First-principles data

Within r²SCAN+rVV10, rhombohedral BaCdS2(10-17) surface (space group #166) is found to have a surface energy per unit area of 0.56 J m⁻².

rock-salt PSn(100) surface (space group #225) was studied in GGA-PBEsol, where its surface energy per unit area equals 0.53 J m⁻².

monoclinic AlAs4CdGaSi(010) surface (space group #7) was studied in r²SCAN, where its surface energy per unit area equals 0.61 J m⁻².

Within r²SCAN, cubic LaLiMg2(100) surface (space group #225) is found to have a surface energy per unit area of 0.81 J m⁻².

Within r²SCAN, hexagonal B4Hf2HgNb(0001) surface (space group #187) is found to have a surface energy per unit area of 1.66 J m⁻².

cubic CuMgP(111) surface (space group #216) was studied in r²SCAN (remark: may be polar), where its surface energy per unit area equals 0.81 J m⁻².

hexagonal SiSn(20-21) surface (space group #186) was studied in r²SCAN (remark: may be polar), where its surface energy per unit area equals 1.00 J m⁻².

monoclinic ClI5Zn2(11-4) surface (space group #15) was studied in r²SCAN, where its surface energy per unit area equals 0.13 J m⁻².

Within r²SCAN+U, rhombohedral InNi4O14Tl3(10-14) surface (space group #166) (nonmagnetic calculation) is found to have a surface energy per unit area of 1.85 J m⁻².

Within r²SCAN+D4, a (211) slab of tolovkite (IrSSb) (space group #198) (remark: may be polar) is found to have a surface energy per unit area of 1.80 J m⁻².

Within r²SCAN, the (0001) surface of Os3H (space group R-3c) is found to have a surface energy per unit area of 1.47 J m⁻².

Within r²SCAN, cubic InNb6Sb(321) surface (space group #200) is found to have a surface energy per unit area of 2.11 J m⁻².

The (100) surface of SiC (space group Pbam) was studied in r²SCAN, where its surface energy per unit area equals 2.21 J m⁻². In experiments on SiC (hexagonal, P63mc), the mean surface energy is 3 J/m².

Within r²SCAN, tetragonal As4CdSi2Zn(101) surface (space group #82) is found to have a surface energy per unit area of 0.72 J m⁻².

tetragonal Ag4CaMg8(411) surface (space group #139) was studied in r²SCAN, where its surface energy per unit area equals 0.92 J m⁻².

Within r²SCAN+rVV10, the (10-14) surface of NdAlO3 (space group R-3c) is found to have a surface energy per unit area of 1.83 J m⁻².